Within HSE06@PBE, MgZn2O3 (010) (Imm2, #44) (slab thickness = 14.5 Å) is found to have an E_vac − E_CBM of 4.22 eV.
Within DFT-PBEsol, GaAs (110) (slab thickness = 22.4 Å) is found to have an E_vac − E_CBM of 4.41 eV. In experiments on the (110) surface of GaAs (F-43m), the electron affinity is 4.07 eV (single crystal, (110) face, photoelectric threshold minus gap).
BeHg2Zn2Te5 (11-20) (R3m, #160) (slab thickness = 6.6 Å) was studied in DFT-PBE, where its E_vac − E_CBM equals 3.95 eV.
AlB3P2As2 (11-20) (R3m, #160) (slab thickness = 8.5 Å) was studied in PBE+D3(BJ), where its E_vac − E_CBM equals 4.60 eV.
A free-standing 2D crystal of Zr2N2ClBr (R3m, #160) (1 monolayer) was studied in DFT (LDA) (remark: doubtful), where its E_vac − E_CBM equals 4.58 eV.
Within DFT-r2SCAN, CdTe (110) (slab thickness = 4.6 Å) is found to have an E_vac − E_CBM of 3.15 eV. In the lab, CdTe (F-43m) shows an electron affinity of 4.28 eV (p-type).
Sn5S2Se3 (11-20) (R-3m, #166) (slab thickness = 6.3 Å) was studied in DFT-PBE, where its E_vac − E_CBM equals 4.09 eV.
Within PBE0@PBE, a sheet of HfZrS4 (C2/m) (1 layer) is found to have an E_vac − E_CBM of 4.54 eV.
Within DFT-PBEsol, HfOS (001) (P213, #198) (slab thickness = 5.6 Å) is found to have an E_vac − E_CBM of 3.16 eV.
SnSe2 (110) (I-42d, #122) (slab thickness = 17.8 Å) was studied in PW91, where its E_vac − E_CBM equals 5.06 eV. Experimentally, SnSe2 (P-3m1) has an electron affinity of 5.18 eV (n-type).
β-Sn3N4 (0001) (P63/m, #176) (slab thickness = 6.9 Å) was studied in LAK, where its E_vac − E_CBM equals 5.52 eV.
Within DFT-r2SCAN, MgCdAsCl (11-20) (P3m1, #156) (slab thickness = 4.4 Å) is found to have an E_vac − E_CBM of 3.91 eV.
The (11-20) surface of SnGeSeTe (R3m) (6.3 Å film) was studied in DFT-PBE, where its E_vac − E_CBM equals 4.18 eV.
Within DFT-r2SCAN, the (100) surface of stishovite (SiO2) (P42/mnm) (10.6 Å film) is found to have an E_vac − E_CBM of 3.72 eV. Experiment gives SiO2 (phase not stated) an electron affinity of 0.9 eV.
InAlPSb (11-20) (P3m1, #156) (slab thickness = 4.3 Å) was studied in DFT-PBE, where its E_vac − E_CBM equals 3.64 eV.
Ta2O5 (010) (Cmmm, #65) (slab thickness = 13.0 Å) was studied in DFT (LDA), where its E_vac − E_CBM equals 5.06 eV. Experiment gives Ta2O5 (phase not stated) an electron affinity of 3.3 eV.
Within DFT-PBEsol, the (0001) surface of SnGe (R-3m) (7.1 Å film, hydrogen-capped) is found to have an E_vac − E_CBM of 4.46 eV.
The (100) surface of Sc3In2N5 (C2/m) (18.6 Å film) was studied in DFT-PBEsol, where its E_vac − E_CBM equals 3.56 eV.
Within PBE+D4, AgHF2 (10-10) (R-3m, #166) (slab thickness = 6.7 Å) is found to have an E_vac − E_CBM of 5.45 eV.
Within HSE06@PBE, α-GeTe (11-20) (R3m, #160) (slab thickness = 8.4 Å) is found to have an E_vac − E_CBM of 3.84 eV. Experiment gives GeTe (R3m) an electron affinity of 4.2 eV (2e+20 carriers per cm³, from Al-Al2O3-GeTe junction, tunnelling).
Within DFT-PBE, a (11-20) slab of Ga2AlP2Sb (around 8 Å in thickness, indices relative to the ordered structure's axes, outermost Sb exchanged for As) is found to have an E_vac − E_CBM of 4.02 eV.
HfO2 (001) (Pbca, #61) (slab thickness = 15.1 Å) was studied in HSE06@PBE, where its E_vac − E_CBM equals 3.31 eV. Measurements on HfO2 (phase not stated) find an electron affinity of 2.5 eV.
Within DFT-PBEsol, the (100) surface of Pb2SSe (Pmn21) (6.4 Å film) is found to have an E_vac − E_CBM of 4.00 eV.
Within DFT-PBE, a free-standing 2D crystal of 3R-WS2 (R3m, #160) (1 monolayer) is found to have an E_vac − E_CBM of 3.59 eV.
6H-ZnS (10-10) (slab thickness = 10.9 Å) was studied in LAK, where its E_vac − E_CBM equals 3.78 eV. As measured, ZnS (zincblende, F-43m) has an electron affinity of 3.9 eV.
Within WC, rhombohedral LaOF (11-20) (slab thickness = 4.0 Å) is found to have an E_vac − E_CBM of 0.61 eV.
Within PBE0@PBE, SiSe2 (110) (I-42d, #122) (slab thickness = 6.0 Å) is found to have an E_vac − E_CBM of 3.69 eV.
InGa2As3 (100) (I-4m2, #119) (slab thickness = 8.3 Å) was studied in rVV10, where its E_vac − E_CBM equals 4.27 eV.
AlN (10-10) (slab thickness = 10.8 Å) was studied in PBE+D3(BJ), where its E_vac − E_CBM equals 3.01 eV. In experiments on AlN (P63mc), the electron affinity is 1.9 eV.
Within rVV10, a free-standing 2D crystal of LiSbO2 (P4mm, #99) (2-layer) (remark: doubtful) is found to have an E_vac − E_CBM of 3.50 eV.
Na2S (010) (Pnma, #62) (slab thickness = 8.6 Å) was studied in DFT-PBE, where its E_vac − E_CBM equals 2.08 eV.
The (001) surface of monoclinic ZrO2 (P21/c) (8.0 Å film) was studied in DFT-PBE (remark: doubtful: the cells may differ in a second way, such as a distortion that only some of them made, so their differences needn't come from the stated change), where its E_vac − E_CBM equals 3.17 eV. In experiments on ZrO2 (phase not stated), the electron affinity is 2.4 eV.